First-principles data

Within r2SCAN+rVV10, Nb (110) grown on ScAl3N4 (010) [wurtzite (11-20)] is found to have a shortest nearest-neighbor distance across the interface of 2.06 Å and a potential step due to the interface dipole of 1.74 eV.
Al (111) grown on cubic ZrO2 (111) was studied in r2SCAN+rVV10, where its shortest nearest-neighbor distance across the interface equals 1.89 Å and its potential step due to the interface dipole equals 0.276 eV.
Cu (100) grown on Ba5Sb4 (100) was studied in r2SCAN+rVV10, where its shortest nearest-neighbor distance across the interface equals 2.48 Å and its potential step due to the interface dipole equals 0.590 eV.
Within r2SCAN+rVV10, Ag (100) grown on SrSe (100) is found to have a shortest nearest-neighbor distance across the interface of 2.83 Å and a potential step due to the interface dipole of 1.30 eV.
Within r2SCAN+rVV10, P4/mmm BaNb4O6(001) on F-43m GaAs(110) is found to have a shortest nearest-neighbor distance across the interface of 2.74 Å and a potential step due to the interface dipole of -1.84 eV.
Within r2SCAN+rVV10, TmTl (100) grown on YSF (10-10) is found to have a shortest nearest-neighbor distance across the interface of 2.18 Å and a potential step due to the interface dipole of -0.00742 eV.
Within r2SCAN+rVV10, F-43m ZnSe(110) on P6322 SrTa4O11(11-20) is found to have a shortest nearest-neighbor distance across the interface of 1.88 Å.
BaPd (010) grown on Ga2AsP (100) [zincblende (110)], fit 2 was studied in r2SCAN+rVV10, where its shortest nearest-neighbor distance across the interface equals 2.45 Å and its potential step due to the interface dipole equals -2.31 eV.
Within r2SCAN+rVV10, P63/m Nb3Te4(10-10) on Fm-3m NdN(100) is found to have a shortest nearest-neighbor distance across the interface of 1.94 Å and a potential step due to the interface dipole of 1.03 eV.
Within r2SCAN+rVV10, NbB2 (0001) grown on SnF3 (111), fit 2 is found to have a shortest nearest-neighbor distance across the interface of 2.12 Å and a potential step due to the interface dipole of -0.445 eV.
Within r2SCAN+rVV10, Fd-3m Fe3O4(111) on P63/mmc AgCoO2(0001) is found to have a shortest nearest-neighbor distance across the interface of 2.15 Å and a potential step due to the interface dipole of 0.582 eV.
Within r2SCAN+rVV10, Nb3Se4 (10-10) grown on AlAs (110) is found to have a shortest nearest-neighbor distance across the interface of 2.60 Å and a potential step due to the interface dipole of -1.26 eV.
Pd3Te2 (010) grown on Sr3Ti2O7 (001) was studied in r2SCAN+rVV10, where its shortest nearest-neighbor distance across the interface equals 2.27 Å and its potential step due to the interface dipole equals 2.31 eV.
I4/m CsAgO(110) on Pm-3m PbTiO3(110) was studied in r2SCAN+rVV10, where its shortest nearest-neighbor distance across the interface equals 2.30 Å and its potential step due to the interface dipole equals -2.30 eV.
HfMo2 (110) grown on NaInSe2 (01-12) was studied in r2SCAN+rVV10, where its shortest nearest-neighbor distance across the interface equals 2.58 Å and its potential step due to the interface dipole equals -0.523 eV.
Within r2SCAN+rVV10, TiN (100) grown on Ag3PO4 (100) is found to have a shortest nearest-neighbor distance across the interface of 1.95 Å and a potential step due to the interface dipole of -2.62 eV.